Computed values

When Rh3Te8 (space group R-3, no. 148) is calculated with r2SCAN, the formation energy is -0.39 eV/atom.
When NiBN (space group R3m, no. 160) is calculated with r2SCAN, the formation energy is -0.75 eV/atom.